DFT results

r2SCAN on HSE06 geometries gives the F–Al complex ($\mathrm{F_{O}}$–$\mathrm{Al_{Zr}}$) in ZrHfO$_4$ (Pc) (polar orthorhombic phase, Hf and Zr in alternate (001) planes, charge -1, spin 1/2, on the O site with 1 Hf and 2 Zr at a mean 2.11 Å, about C1 symmetry, nucleus: Zr with 7 O at 2.06 to 2.29 Å, 3.49 Å from the atom with the most spin) (remark: not checked against measurements) a ⁹¹Zr nuclear quadrupole coupling constant (NQCC) of -18.6 MHz.
r2SCAN on HSE06 geometries gives N on O's site next to N on O's site in monoclinic ZrO2 (P21/c) (charge +2, spin 1, on the O site with 3 Zr at a mean 2.09 Å and the O site with 3 Zr at a mean 2.09 Å, about C1 symmetry, nucleus: Zr with 5 O at 2.03 to 2.17 Å and 2 N at 2.23 to 2.38 Å, 2.23 Å from the atom with the most spin) (remark: the ground state is unsure; the sign means little, as η is near 1) a ⁹¹Zr nuclear quadrupole coupling constant (NQCC) of 40.4 MHz.